Task: estimate the rSCAN result for tetragonal NbPdAg intermetallic (I4mm).
Answer: average Fermi velocity 1.980 10⁵ m/s

Task: estimate the r2SCAN+D3(BJ) result for C28H16N2 (C2/c) (at 4.5 GPa) (remark: doubtful: the cell isn't fully relaxed).
Answer: minimum optical phonon frequency ω_min at the Γ point (imaginary modes negative) -25.26 cm-1

Q: What does HSE06 hybrid DFT give for tetragonal Ba4As2O (I4mm)?
A: The theoretical minimum direct band gap is 1.218 eV.

Q: What does r2SCAN meta-GGA give for trigonal strontium iridium palladium oxide SrIrPdO6 (P312)?
A: The volume is 14.1 Å³/atom.

Q: What does DFT (PBEsol) give for monoclinic ordered Hf0.5Ti0.5CoB3 (C2/m) (at a pressure of 2.5 GPa)?
A: The density of states N(E) averaged over approximately EF ± 0.4 eV is 0.270 states/eV per atom.

Task: estimate the DFT-LDA result for orthorhombic chromium iridium telluride CrIrTe (Cmcm).
Answer: optical reflectivity at a wavelength of 589 nm 53.83 %, n at 589 nm 4.815, extinction coefficient at 589 nm 2.810, n at 193 nm 1.615 and extinction coefficient at 193 nm 1.980

Q: What does r2SCAN meta-GGA give for monoclinic ordered IrCoSi0.75Ge0.25 (Pm)?
A: The mass per unit volume is 12.93 g/cm³, the nearest-neighbor distance averaged over all atoms is 2.401 Å, the cell length a is 5.157 Å, the unit cell dimension b is 3.911 Å, the c lattice constant is 7.396 Å and the β (conventional cell) is 90.30 degrees.

Q: What does PET-OMAD-S (machine-learned potential) give for RbKC2 (Pmm2)?
A: The volume is 25.7 Å³/atom.